Calculated properties

With r2SCAN with a full core hole, we obtain for an O atom (neighbours Zn at 1.95 Å (which has 4 O), Zn at 2.03 Å (4 O), Zn at 2.16 Å (4 O), In at 2.25 Å (6 O)) in a-In-Zn-O (cation ratio In:Zn = 1:5) (defect-free, melt-quenched sample 3, broadened by 1 eV, energy scale aligned to the experimental peak of ZnO) (remark: not checked against measurements; a learned potential made the glass) a peak cross-section of the O K-edge absorption (1st of 3 peaks) of 1.13 Mb, a peak cross-section of the O K-edge absorption (2nd of 3 peaks) of 0.94 Mb and a peak cross-section of the O K-edge absorption (3rd of 3 peaks) of 0.42 Mb.
Calculations on Si–N bond cleavage by aqueous HF₂⁻ in the silicon nitride cluster model SiF₃-NHSiH₃ (1 M etchant, 2 more waters treated explicitly, associative channel) with DLPNO-CCSD(T)/CBS//B3LYP-D4 plus ωB97M-V/SMD solvation (remark: this method missed its lab check; the change with temperature is unreliable; a deeper minimum may come first, from which it would be higher; ωB97M-V's Si-N barriers are far below those from measured etch rates) yield a log10 of the Eyring rate per bond in s⁻¹ (80 °C, 1 mol/L of etchant) of 7.9.
Calculations on [Ba(C₄H₄O₆)(H₂O)₆] in water (distorted tricapped trigonal prismatic, singlet, ligand bound by 2 alcohol OH and 1 carboxyl O, protonated at coordinated alcohol O ×2; ligand, in any protonation state: L-tartrate) with B3LYP-D4/C-PCM with no outer waters yield a O-H bond length of the most positive H of 0.970 Å, a zero-point energy of 604.5 kJ/mol and a coordination number of Ba of 9.
With LC-ωPBE-D3(BJ)/SMD//B3LYP-D4 with no outer waters and a literature proton hydration energy, we obtain for the dissociation of aqueous [Sn(H₂PO₄)(OH)₃(H₂O)₂] into H⁺ and [Sn(HPO₄)(OH)₃(H₂O)₂]⁻ (ligand, in any protonation state: phosphate) (remark: the same calculation in ωB97M-V/SMD missed its lab check; the method's mean absolute error on like measurements is 4.1 log units) a pKa at 25 °C of 2.7.
Calculations on an O atom (neighbours Ga at 1.83 Å (which has 4 O), Ga at 2.00 Å (4 O), In at 2.22 Å (6 O); 5.35 Å from the defect) at an O vacancy holding one H (charge 0; as H on metal; the missing O was bonded to 1 Ga and 3 Zn; nearest metals Zn at 1.5 Å, Ga at 2.0 Å, Zn at 2.5 Å, Ga at 3.1 Å and Zn at 3.1 Å) in amorphous In-Ga-Zn oxide (In:Ga:Zn = 1:3:6) with HSE06 on r2SCAN geometries (remark: not checked against measurements; a learned potential made the glass; this form is never the stable one in HSE06) yield an isotropic ¹⁷O hyperfine coupling of -38.3 MHz, a principal ¹⁷O hyperfine value (smallest in size) of -28.0 MHz, a principal ¹⁷O hyperfine value (middle in size) of -28.1 MHz and a principal ¹⁷O hyperfine value (largest in size) of -58.9 MHz.
Calculations on the aqueous cleavage of the Si-N bond of Si(NH2)2(OH)-NHSiH3 (a cluster model of silicon nitride) by F⁻ (6 further explicit waters, etchant at 1 mol/L, associative path) with ωB97M-V/SMD//B3LYP-D4 (remark: this method missed its lab check; in ωB97M-V/SMD it lies below a neighboring minimum, so is no barrier from that side) yield a Gibbs energy of the third transition state relative to the separated reactants (Si-N breaks and H transfer, 25 °C) of 40.2 kJ/mol.
With r2SCAN ΔSCF on r2SCAN+rVV10 geometries, we obtain for an In atom (in C2H6In; bonded to 2 C, and to O of the surface) of the adsorbed product of the step O-H* + InMe3 → O-InMe2* + CH4 on Si₀.₅Ge₀.₅(100) with every Si–Ge dimer saturated by OH (on Si) and H (on Ge), adjacent dimers in a row oppositely oriented (surface coverage 0.82 nm⁻²) (remark: its lab check passed, but had no case like this; one random arrangement of the alloy; its calibration, in a metal, may not carry over; the product may have lower forms) a core-level In 3d5/2 binding energy (from the vacuum level of the adsorbate-free surface, calibrated to one measured line) of 449.55 eV.
Calculations on a-In-Ga-O (cation ratio In:Ga = 2:1) (quenched structure 5, no defects) with LAK ΔSCF on r2SCAN geometries (remark: such values missed their lab check; a learned potential made the glass) yield a change in the mean binding-energy difference O 1s less In 3d (relative to crystalline In2O3) of 0.00 eV and a change in the mean binding-energy difference O 1s less Ga 2p (relative to crystalline β-Ga2O3) of -0.41 eV.
With PBEsol on HSE06 geometries, we obtain for Os on the Ga site (OsGa) in monoclinic Ga₂O₃ (charge +2, spin 3/2, on the Ga site with 6 O at a mean 2.00 Å, about Cs symmetry, nucleus: Os with 6 O at 1.92 to 2.00 Å, part of the defect and with the most spin) (remark: transition-metal guests' couplings missed their lab check; the orbital term is left out, and may be large; the isotropic part lacks core polarization) an axial ¹⁸⁹Os hyperfine coupling b (A∥ = a + 2b) of 2.37 MHz.
With ωB97X-D3(BJ), we obtain for the oxidative addition Rh(CH₂CHCH₂)(CO)(g) + HF(g) → RhH(CH₂CHCH₂)F(CO)(g) a Hirshfeld charge on the Rh in the first reactant of 0.19 e, a F-H distance (reacting bond in the second reactant) of 0.93 Å, a F-H Mayer bond order (reacting bond in the second reactant) of 0.97 and a Hirshfeld charge on the F in the second reactant of -0.22 e.
Calculations on an O atom (bonded to 2 Al at 1.77 to 1.78 Å and 1 Hf at 2.04 Å; 3.7 Å from the defect's centre; 1.0 Å into the amorphous Al2O3 from the interface) at interstitial H (charge +1; 0.7 Å into the amorphous HfO2 from the interface) in a stack of a-HfO₂/a-Al₂O₃ stack with HSE06 ΔSCF (remark: atoms' shifts narrowly missed their lab check; one small model of the interface; includes a wider rearrangement of the stack) yield a core-level O 1s binding-energy shift (relative to the mean line inside the amorphous Al2O3 without the defect) of 0.81 eV.
Calculations on the etch step (*Ge)(*GeF)GeF2 + HF(g) → (*GeF)GeF3 + *GeH (HF breaking the Ge-Ge back bond; once the site has reacted with 1 F2) on F-terminated Ge(110) (one F per surface Ge atom) (cell area 1.36 nm²) with HSE06-D3(BJ)//r2SCAN+rVV10 (remark: not checked against measurements) yield an adsorption energy before reaction (negative if bound) of -0.33 eV, a reaction energy (from the separated reactants to the product) of -0.21 eV and a reaction energy (from the separated reactants to the product, at the best site found) of -0.52 eV.
With transition-state theory on HSE06-D3(BJ)//r2SCAN+rVV10, we obtain for the etch step Cl2(g) → Cl (near the surface, with no covalent bond to it) + Cl (on the site's own Si), with the surface's Si-Cl parted, which frees Cl, where Cl isn't free, but shares its unpaired electron with Cl, 2.6 Å away (the first reaction of Cl2 near the Si-N back bond (to *N) of (*N)2(*NH)SiCl) on Cl/NH-terminated β-Si₃N₄(0001) (6.0 Cl/nm², 6.0 NH/nm²) (1.50 nm² supercell) (remark: r2SCAN+rVV10 missed its lab check on barriers; a spin crossing wasn't calculated; another bond may react more easily; its electronic state is in doubt) a log10 of the rate of crossing the barrier in s⁻¹ (from the gas at 1 Torr, per free site, 25 °C) of -52.0, a log10 of the rate of crossing the barrier in s⁻¹ (from the gas at 1 Torr, per free site, 250 °C) of -28.5, a log10 of the rate of crossing the barrier in s⁻¹ (from the gas at 1 Torr, per free site, 600 °C) of -15.8, a log10 of the rate constant of crossing the barrier in s⁻¹ (from the adsorbed state, 25 °C) of -46.0 and a log10 of the rate constant of crossing the barrier in s⁻¹ (from the adsorbed state, 250 °C) of -21.2.
Calculations on an O atom (bonded to 1 In and 3 Zn; 2.96 Å from the defect) at an O vacancy with one H 3.9 Å away (charge -1; as H on metal; the missing O was bonded to 1 In and 3 Zn; the metals nearest to the vacant site are Zn at 1.5 Å, Zn at 1.7 Å, Zn at 1.8 Å, Zn at 2.6 Å and Zn at 2.9 Å) in a-In-Zn-O (cation ratio In:Zn = 1:3) with LAK on r2SCAN geometries (remark: such values missed their lab check; a learned potential made the glass; metals trap two of the electrons, and in HSE06 such forms are almost never as stable as charge +1; the sign means little, as η is near 1) yield a quadrupole coupling C_Q of ¹⁷O of -1.38 MHz.
Calculations on an O atom (neighbours Ga at 1.90 Å (which has 4 O), Ga at 1.94 Å (4 O), Zn at 2.00 Å (4 O); 1.95 Å from the defect) at an O vacancy (charge +2; the missing O was bonded to 2 Ga and 1 Zn; nearest metals Zn at 1.8 Å, Ga at 2.1 Å, Ga at 2.6 Å, Zn at 3.0 Å and Ga at 3.3 Å) in amorphous Ga-Zn oxide (Ga:Zn = 2:1) with LAK ΔSCF on r2SCAN geometries (remark: not checked against measurements; a learned potential made the glass; without the cell's charged background, about 0.2 eV higher per unit of positive charge) yield a core-level O 1s binding-energy shift (relative to its element's mean in the defect-free film) of 0.86 eV.
Calculations on polar orthorhombic (Pca21) Hf0.5Zr0.5O2 with Ga on 6.25% of the cation sites and P on 6.25% of the cation sites (stress-free, one quasi-random Hf14Zr14Ga2P2O64 cell) with r2SCAN+rVV10 (remark: not checked against measurements) yield a lattice constant a of 5.266 Å, a lattice constant b of 5.016 Å and a lattice constant c of 5.079 Å.
With DD-RSH-CAM, we obtain for P at an interstitial site (Pᵢ) in ceria (CeO₂) (remark: a lower state may be missing; r2SCAN misplaces the host's 4f levels; this method missed its lab check) a transition level above valence band (+4/-1) of 3.81 eV and a transition level below conduction band (+4/-1) of 1.33 eV.
Calculations on the elementary step SiH₃CH₃* → CH₃* + SiH₃* on the Si-terminated C54-TiSi₂(111) slab bearing 1.7 C₆H₆ species per nm² (supercell area of 1.82 nm²) with rev-vdW-DF2 (remark: not checked against measurements; an adsorbed state may be short-lived) yield a reaction energy (each species adsorbed separately) of 0.08 eV.
With HSE06-D3(BJ)//r2SCAN+rVV10, we obtain for the etch step NF3(g) → F (on 1 In) + NF2 (on 1 As) (NF3 breaking its N-F bond) on clean In₀.₅Ga₀.₅As(110) surface (cell area 1.46 nm²) (remark: not checked against measurements; the alloy is an ordered stand-in) an activation barrier (from the adsorbed state) of 0.32 eV, a transition-state energy (relative to the separated reactants) of 0.17 eV, a reverse barrier of 1.83 eV and an overall barrier (largest rise from any state to a later one) of 0.32 eV.
With r2SCAN+rVV10, we obtain for NbOI₂-structured monolayer NbOBr₂ (biaxially strained by -1%, polar distortion removed, polar-phase cell retained) (remark: not checked against measurements) an energy relative to the polar form of 4.3 meV per 8-atom cell.
With r2SCAN+rVV10 on rev-vdW-DF2 geometries, we obtain for an ordered monolayer of the alcohol C10H5F17O (R-OH → RO* + H*, R = 1H,1H,2H,2H-perfluorodecyl, H* on a surface anion) on bare rutile TiO2(110) (remark: this kind of calculation missed its lab check; sensitive to the slab's thickness; at one density or more, protons moved, so the layer isn't quite the equation's product) a packing density with the lowest energy per molecule (out of 2.09, 2.61 and 3.49) of 2.09 molecules/nm².
With HSE06, we obtain for interstitial H in amorphous In-Ga-Sn oxide (In:Ga:Sn = 4:1:1) (155-atom sample no. 6, Fermi level at the conduction band minimum, against ½H2) (remark: a learned potential made the glass; not checked against measurements; includes a lasting rearrangement of the glass) a formation energy at the most stable site (charge -1, as a hydroxyl beside two trapped electrons) of -0.08 eV.
With r2SCAN+rVV10, we obtain for a 3-layer stack of α-In2Se3-type Ga2Se3 (fourfold side down) in AbBcA BcCaB CaAbC stacking (site letters run upward through the stack, cations lowercase and anions uppercase) (remark: not checked against measurements; rough, as the gap is nearly or fully closed) a share of the conduction band minimum on layer 2 from the bottom of 5 % and a share of the conduction band minimum on layer 3 from the bottom of 0.00 %.
With LAK on r2SCAN+rVV10 geometries, we obtain for 2H-MoS₂ (P63/mmc) containing 2.3×10²¹ cm⁻³ substitutional I_S defects (6.25% of S sites) (periodically doped bulk layered solid, neutral dopants, cell held at the pristine r2SCAN+rVV10 size and shape, no spin-orbit interaction) (remark: not checked against measurements) a shift on doping of the lowest level into which the conduction band edge splits of -0.470 eV, a spectral weight of the lowest level into which the conduction band edge splits of 26 %, a shift on doping of the second-lowest level into which the conduction band edge splits of -0.119 eV and a spectral weight of the second-lowest level into which the conduction band edge splits of 54 %.